{"compound": "monoclinic GaAl₃N₂P₂", "space_group": "Pm, #6", "method": "PET-OMat-S (machine-learned potential)", "formation energy [eV/atom]": -0.71}
{"compound": "tetragonal Sr₂HfPbO₆", "space_group": "P4/mmm, #123", "method": "PBE", "CBM effective mass [m_e]": 0.21}
{"compound": "orthorhombic Mn₂FePtPd₄", "space_group": "Pmm2, #25", "method": "PBE", "remark": "not the ground state", "calculated bandgap [eV]": 0.00}
{"compound": "cubic Cs₂TeBrF₆", "space_group": "Fm3̄m, #225", "method": "optB88-vdW", "average DOS within approximately ±0.2 eV of the Fermi level [states/eV per atom]": 0.445}
{"compound": "monoclinic In₃Se₂S", "space_group": "Cm, #8", "method": "PBE+D3(BJ)", "cell parameter a [angstrom]": 20.68, "b [angstrom]": 3.987, "unit cell dimension c [angstrom]": 8.552, "mass density [g/cc]": 5.227, "average distance from each atom to its closest neighbor [angstrom]": 2.600, "conventional unit cell angle β [°]": 105.6}
{"compound": "tetragonal Zr₂NTe", "space_group": "P4/mmm, #123", "method": "PBE", "atomic volume [Å^3/atom]": 19.5}
{"compound": "HfGeO4", "space_group": "Cmmm", "method": "LDA", "harmonic average of the effective mass of holes over crystal directions [m_e]": 1.716}
{"compound": "orthorhombic Mn₄InAlB₄", "space_group": "Cmmm, #65", "system": "collinear AFM, moments changing sign from one (100) plane to the next", "method": "AM05", "calculated bandgap [eV]": 0.00}
{"compound": "YGe2SbTe5", "space_group": "P3m1", "system": "P3m1 order with 40% unlike pairs", "method": "SevenNet-0 (machine-learned potential)", "remark": "doubtful: it includes the strain energy of another functional's geometry", "energy relative to the P3m1 ordering with 20% unlike pairs [meV/atom]": 7.247}
{"compound": "tetragonal NdAu₂Ge₂", "space_group": "I4/mmm, #139", "system": "with the lattice vectors of NdAu₂Si₂", "method": "LDA+SOC", "net magnetization [μB per atom]": 0.68}
{"compound": "rhombohedral InAlNSb", "space_group": "R3m, #160", "method": "LDA", "remark": "doubtful", "mean Fermi speed [10⁵ m/s]": 4.546}
{"compound": "Ge2ZrSnO6", "space_group": "R3m", "method": "MACE-MPA-0+D3(BJ) (machine-learned potential)", "atomic volume [Å^3/atom]": 14.3}